Calculated properties

tetragonal MoKCs₂Br₄F₂ [I4/mmm, #139] | DFT-HSE06 (remark: doubtful: the cell and its end members may not have kept one structure) | excess enthalpy over a mechanical mixture of Fm3̄m Cs₂KMoBr₆ and Fm3̄m Cs₂KMoF₆ 17.30 meV/atom